| crystal | symmetry | system | method | strain energy [meV atom⁻¹] | uniaxial stress (tension positive) [GPa] |
|---|---|---|---|---|---|
| Al2Ni8P | Immm, #71 | uniaxial [100] strain of +2.4% | MACE-MPA-0 (machine-learned potential) | 4.923 | 5.637 |